| crystal | symmetry | method | remark | result | experiment |
|---|---|---|---|---|---|
| AgK2Fr3Sb2 | R-3m | r2SCAN+rVV10 | - | mean electron mass 0.18 m_e | - |
| Ba3Rh2WO9 | P63/mmc | HSE06 | - | calculated least direct gap 3.25 eV; calculated band gap with spin-orbit coupling 3.10 eV; calculated least direct gap with spin-orbit coupling 3.10 eV | - |
| Tl3InAs2O8 | C2/m | r2SCAN | - | mean electron mass 1.10 m_e | - |
| Hf4AgIn | Cmmm | r2SCAN | - | nearest neighbours (Hf–Hf) 3.06 Å; nearest neighbours (Ag–In) 3.07 Å | - |
| NpPaO4 | R-3m | r2SCAN | One compound that might be among its lowest competing phases, Pa4NpO10 (structure by analogy, space group C2/m, with 30 atoms in its primitive cell), went uncalculated, so the energy above the hull may be too low | energy above hull 0.0 meV/atom | - |
| Cs2CuP | Cmcm | r2SCAN+rVV10 | - | shear modulus 6.5 GPa; Young's modulus 17.9 GPa; Poisson ratio 0.37; density 4.70 g/cm³; hydrostatic bulk modulus 22.5 GPa; universal anisotropy index 9.8 | - |
| SnUNa2Te4 | P2/m | r2SCAN+rVV10 | - | other spins edge below the valence band top 0.07 eV; other spins edge above the conduction band bottom 1.04 eV | - |
| CuTi6Se2 | P-62m | r2SCAN | - | elastic constant (C11) 245 GPa; elastic constant (C12) 104 GPa; elastic constant (C13) 88.0 GPa; elastic constant (C33) 212 GPa; elastic constant (C44) 78.4 GPa | - |
| SnZn5Pr2 | Cmcm | r2SCAN | - | width of hyperbolic range 0.00 eV; mean interband ε2 from 800 to 2500 nm 36 | - |
| NbTiZrHf | P4mm | r2SCAN | - | mean Bader basin volume (Hf) 23.6 Å³; mean Bader basin volume (Zr) 19.3 Å³; mean Bader basin volume (Ti) 13.8 Å³; mean Bader basin volume (Nb) 24.5 Å³ | - |
| TaLiO3 | R-3c | r2SCAN | - | bulk over shear modulus 1.48; longitudinal sound speed 6.52 km/s; transverse sound speed 3.89 km/s; mean sound speed 4.30 km/s; Debye temperature 583 K; minimum lattice thermal conductivity 1.6 W/(m K) | TaLiO3 (R3c): longitudinal speed of sound 6.19 km/s (acoustic velocity for backward Brillouin scattering), Debye temperature 452 K (single crystal, diffraction); TaLiO3 (trigonal, R3c): transverse speed of sound 3.514 km/s (298 K, Hill average of single-crystal elastic constants) |
| Al4Zn3AgY2 | P-4m2 | r2SCAN | - | unscreened plasma energy of free electrons 4.89 eV; least unscreened plasma energy over polarisations 4.76 eV; lowest plasmon 13.42 eV; sunlight absorbed by an opaque piece 41 %; daylight through a 10 nm film 20 %; width of hyperbolic range 0.00 eV | - |